{"formula": "CsRbCdZnF6", "sg": "F-43m", "xc": "GAM", "formation energy [eV/atom]": -2.59}
{"formula": "LiRhS₂", "sg": "#164", "case": "+1.5% shear strain between [0001] and [1-100]", "xc": "r2SCAN", "mean distance to the nearest neighbour [Å]": 2.445, "shortest distance from Rh to its first shell of neighbours [Å]": 2.390, "longest distance from Rh to its first shell of neighbours [Å]": 2.395}